Crystal; Space group; Theory; Compression modulus [GPa]
At3 In1; C2/m; PET-MAD-S 1.6+D3(BJ) (machine-learned potential); 21
Al2 In3 N2 P3; Imm2; DFT (PBEsol); 98